First-principles data

HI adsorbed on the (0001) face of ruthenium with an existing adlayer of 1.9 EtCp/nm², simulation cell of 1.59 nm² in the surface plane
functional: RPBE//rev-vdW-DF2
remark: the same calculation in rev-vdW-DF2 missed its lab check on clean surfaces; an adsorbed state may be short-lived; the clean surface's cell may differ in width
adsorption energy penalty vs. the clean surface (positive = weaker binding): 0.32 eV